Simulation summary

crystal	space group	case	method	result
Ba2BiNbO6	R-3	-	LDA	volume per atom 15.3 Å³ per atom
BaSrAgBi	F-43m	+4.5% biaxial strain in the (111) plane	HSE06	computed VBM–CBM gap 0.21 eV